First-principles data

formula; space group; functional; enthalpy of formation [eV atom⁻¹]
La3SbTe3; R3c; DFT (PBEsol); -1.55
BeGa2SnAs4; Pmn21; DFT (r2SCAN); -0.34
trigonal NaPr9Si6O24S2; P3; DFT (r2SCAN); -3.36
orthorhombic FeGaAlSe4; P222; DFT (r2SCAN); -0.72
monoclinic Li3BaCaPN4; P2_1; DFT (r2SCAN); -0.96
Tl8RuP7O16F16; Amm2; r2SCAN+rVV10; -2.16
monoclinic InVO4; C2/m; r2SCAN+rVV10; -2.29
tetragonal Ba3Sc2Te2O12; P4_2/mcm; DFT (r2SCAN); -2.62
orthorhombic LuPuO4; Fddd; DFT (r2SCAN); -3.46
triclinic CuZn16Sn8Si8P31; P1; DFT (r2SCAN); -0.29
Rb2PtTeO5; P21/m; DFT (r2SCAN); -1.24
C11b MoGe2; -; DFT (r2SCAN); -0.10
Cu2PdO4; C2/m; DFT (r2SCAN); -0.63
rhombohedral RbAlTi2N4; R-3m; r2SCAN+rVV10; -1.40
trigonal Cd3TeS2; P3m1; r2SCAN+rVV10; -0.66
triclinic Ag15B16BrO32; P1; r2SCANh; -1.63